DFT results

Within r²SCAN, an O atom (of a hydroxyl; neighbours Zn at 2.05 Å (which has 5 O), Zn at 2.08 Å (5 O), In at 2.34 Å (5 O); H at 0.973 Å; 0.97 Å from the defect) at interstitial H (charge +1; as a hydroxyl; nearest metals Zn at 2.5 Å, Zn at 2.6 Å, In at 2.7 Å, Zn at 2.9 Å and Zn at 3.0 Å) in amorphous phase of InGaZnO4 (3 K/ps quench) (remark: such values missed their lab check; a learned potential made the glass) is found to have a ¹⁷O quadrupolar coupling constant C_Q of -6.49 MHz and an asymmetry parameter η of the electric field gradient tensor of 0.54. An O atom (bonded to C and Bi; one of 3 alike) of gaseous tris(tert-butoxo)bismuth (Bi(OtBu)3) (isolated gas-phase molecule) was studied in PBEsol ΔSCF on r2SCAN+rVV10 geometries (remark: its lab check passed, but lacked some of these elements), where its O 1s ionization potential (IP, relative to vacuum, aligned to one experimental line) equals 536.12 eV and its O 1s chemical shift referenced to the oxygen atom bonded to 2 H in the free H2O molecule equals -3.78 eV. SiH2Cl2 on the bare p(2×2)-reconstructed Si(100) surface with buckled dimers (molecularly adsorbed at 0.85 per nm²) was studied in RPBE-D3//r2SCAN+rVV10 (remark: the same calculation in r2SCAN+rVV10 missed its lab check; at best metastable, as a reacted form is lower in r2SCAN+rVV10), where its binding energy to the surface (negative if bound) equals -0.36 eV. the B1/fcc heterointerface with ZrN(001) ∥ Ir(111) (stack given from the bottom upwards, 3:5 matched surface cells, coherency strain up to 1.3%, azimuthal misorientation 14° between successive crystals' close-packed rows) was studied in r²SCAN (remark: an idealized interface), where its interlayer spacing (between the lower ZrN and the upper Ir) equals 2.70 Å, its shortest N–Ir distance across the interface between the lower ZrN and upper Ir slabs equals 3.20 angstrom and its shortest Zr–Ir distance across the interface between the lower ZrN and upper Ir slabs equals 2.70 angstrom. Within r²SCAN, a Ga atom (with a share of the trapped electrons; neighbours O at 1.86, 1.90 and 1.94 Å; nearest metal In at 2.76 Å; 3.07 Å from the defect) at interstitial H (charge -1; as a hydroxyl; nearest metals Zn at 2.7 Å, Ga at 2.7 Å, Zn at 2.7 Å, In at 2.8 Å and In at 3.0 Å) in non-crystalline In–Ga–Zn oxide with [In]:[Ga]:[Zn] = 4:2:3 (remark: not checked against measurements; a learned potential made the glass; metals trap two of the electrons, and in HSE06 such forms are almost never as stable as charge +1; includes a lasting rearrangement of the glass; without the cell's charged background, about 0.2 eV higher per unit of positive charge; with the core hole its sign may differ) is found to have a Ga 1s binding energy shift without final-state effects, relative to the Ga average in the defect-free film of 0.34 eV and a Ga 1s binding energy shift in the initial-state approximation, relative to the same atom without the defect of 0.35 eV. Within r2SCAN on r2SCAN+rVV10 geometries, the reaction Sn-O + HF → Sn-F + H-O of one molecule with one Sn-O bond in amorphous phase of SnO2 (scission of a representative 2.05 Å bond, with 6 O around the attacked tin and 3 Sn around the leaving oxygen, whose other bonds lie 102° and 130° from it) (remark: the same calculation in r2SCAN+rVV10 missed its lab check on reaction energies; a learned potential made the glass; other bonds change too; the search is unsure in glasses with a metal; the molecule falls apart with no barrier; the attacked bond doesn't fully break) is found to have an energy of reaction from the separated gas molecule and glass, negative when energetically favored of 0.49 eV. Within transition-state theory on r2SCAN-D4//ωB97M-V with Lindemann falloff, the gas-phase reaction cyclo[CH2CH2CH2CH2CH2CH2] → cyclo[CH2CH2CH2CH2CHCH] + H2 (remark: the same calculation in ωB97M-V missed its lab check on main-group rates) is found to have a log10 of the first-order rate constant in s⁻¹ at 300 °C under 100 Pa of N2 of -29.5. Within PBEsol, a Cu monomer on Mo(110) (remark: the same calculation in r2SCAN+rVV10 missed its lab check on metal adatoms) is found to have an adsorption energy relative to the free atom (negative = bound) of -3.727 eV. Within r2SCAN-D4//ωB97X-D3(BJ), dissociative electron capture by gaseous NiCl2(PH3) to give NiCl(PH3)⁻ and atomic chlorine (remark: not checked against measurements; the double hybrid and the other functionals disagree) is found to have an Eth (thermochemical, 0 K) of 1.58 eV. Within optB88-vdW on rev-vdW-DF2 geometries, an ordered monolayer of the alcohol C12H26O (R-OH → RO* + ½ H2, R = dodecyl) on bare W(110) substrate (surface density 4.72 molecules per nm², 1 in each cell) (remark: not checked against measurements) is found to have a grafting energy per molecule from the vapour onto the ungrafted surface (favourable when negative) of -2.87 eV. the gas-phase dissociative ionization e⁻ + SiMe2Ph → SiMePh⁺ + CH3 + 2 e⁻ was studied in ωB97M-V//ωB97X-D3(BJ) (remark: not checked against measurements), where its Eth (thermochemical, 0 K) equals 10.00 eV. Within r2SCAN+rVV10, AlN constrained to the flat-layered hexagonal structure with Sc (33.3% of total cations) segregated to every second cation layer along [0001] (no applied stress or strain, modeled with an Al32Sc16N48 cell) is found to have a cell volume per cation of 21.92 Å^3 and a c/a lattice parameter ratio of 1.245. the reaction Rh(EtCp)* → Rh* + (EtCp)* on Rh(111) was studied in r2SCAN+rVV10//rev-vdW-DF2 (remark: this method puts whole depositions too far uphill; the slab's lower magnetic state isn't used), where its ΔE_rxn (species adsorbed separately) equals 0.10 eV. an O vacancy holding one H in amorphous In-Zn oxide (In:Zn = 1:1) was studied in HSE06 (relaxed in HSE06) (remark: a learned potential made the glass; not checked against measurements; only 9 of 21 sites gave a value; in r2SCAN it would probably ionise first at some sites), where its σ(Ea,min) over sites for a single metal-to-metal H hop, q = +1 equals 0.50 eV. An O atom (bonded to 3 In and 1 Zn; 3.09 Å from the defect) at interstitial H (charge -1; as H on metal; nearest metals Ga at 1.6 Å, In at 2.2 Å, Zn at 3.2 Å, Zn at 3.3 Å and Zn at 3.3 Å) in non-crystalline In–Ga–Zn oxide with [In]:[Ga]:[Zn] = 3:1:2 was studied in HSE06 on r2SCAN geometries (remark: such values missed their lab check; a learned potential made the glass; usually not the lowest form at this charge; the sign means little, as η is near 1), where its ¹⁷O quadrupolar coupling constant C_Q equals 1.61 MHz. [MoO2(H2PO4)(OH)(H2O)2](aq) + H3PO4(aq) = [MoO2(H2PO4)2(H2O)2](aq) + H2O (ligand, in any protonation state: phosphate) was studied in ωB97M-V/SMD//B3LYP-D4 with 12 explicit outer waters (remark: not checked against measurements, and ωB97M-V/SMD's mean absolute error on binding constants is 1.8 log units), where its logarithm of the equilibrium constant (log_10 K) at 25 °C equals -0.7 and its standard reaction Gibbs energy at 25 °C equals 4.0 kJ mol⁻¹.